DFT results

| Crystal | Space group | Functional | Result |
|---|---|---|---|
| YRhTe | F-43m | PET-OMAD-S (machine-learned potential) | ΔHf -1.12 eV per atom |
| LiAgTe | F-43m | DFT (PBEsol) | cell parameter a 6.424 Å; crystal density 6.073 g/cm³; avg. NN distance rNN 2.782 Å |
| Mo₃N₂ | R-3m | r2SCAN meta-GGA | V/N 11.2 Å3/atom |
| SrCa₂P₂ | P-3m1 | SevenNet-l3i5 (machine-learned potential) | bulk modulus K 39 GPa |